First-principles data

| compound | space group | case | functional | E_strain [meV/atom] | half-trace of the in-plane stress tensor (compression negative) [GPa] |
|---|---|---|---|---|---|
| AgCuPdSn | Pm | -2.4% biaxial strain in the (100) plane | SevenNet-0 (machine-learned potential) | 5.823 | -2.263 |